Calculated properties

## monoclinic Fe$_4$CoNi [P2/m, #10]
DFT-HSE06 results
magnetic moment: 2.60 Bohr magnetons per atom

## tetragonal NiZn$_3$ [I4/mmm, #139], constrained to the NiAu$_3$ lattice
DFT-PBEsol results
magnetic moment: 0.00 Bohr magnetons per atom